DFT results

F_i in a supercell of m-HfO2(010) between TiN(001) electrode slabs, 2.3 Å inside the electrode from interface 1, 9.4×10¹³ per cm² | r2SCAN meta-GGA (remark: one site in one model; the defect moves or rebonds away from this site; only its sign was checked against measurements) | shift of the electron barrier (positive if the effective work function rises): -0.01 eV